Computed values

compound; space group; functional; remark; bulk modulus K [GPa]
GaZnMo4C2; P-6m2; PBEsol; -; 205
Sc2HfB6; P6/mmm; HSE12; -; 224
CoAgP; F-43m; PBEsol; -; 151
InRu2Zr; Fm-3m; LDA; -; 211
HfRuTi2N2; Pm; PET-MAD-S 1.6 (machine-learned potential); -; 210
Ga2Al2SiO8; C2/m; PBEsol; -; 181
PdSrP; P63/mmc; HSE06; -; 79
ZnSiSb2; I-42d; PET-MAD-S 1.6 (machine-learned potential); -; 55
CdZrMg; P4/nmm; PBEsol; -; 67
ordered AlP0.75As0.25; P-4m2; HSE06; -; 87
AlInSc3N5; R3m; PBEsol; -; 213
Rb2K2OBr2; I4/mmm; PBEsol; -; 16
ZnMgSr2N; P4/mmm; MACE-MPA-0 (machine-learned potential); -; 39
YScSi; P4/nmm; PBEsol; -; 80
Ac4N2Se2O; Cm; PBEsol; -; 49
GaAu2Mg; P4/mmm; r2SCAN; -; 102
NiMoTi; Fmmm; PBEsol; -; 212
ScYCSe; P-6m2; HSE06; -; 114
PdPtSn2S8; P-1; HSE06+D3(BJ); -; 54
AlCu2BSe4; I-4; PET-OMAD-S (machine-learned potential); -; 81
SnCd2SiP4; I-4; PBEsol; -; 73
Ag2MgGeS4; I-42m; PBEsol; -; 65
CaSF6; C2; PET-MAD-S 1.6+D3(BJ) (machine-learned potential); doubtful: it relaxed to a cell whose proportions differ from the given one's by over 8%; 30
Zn3Cd4S7; R3m; PET-OMat-S (machine-learned potential); -; 58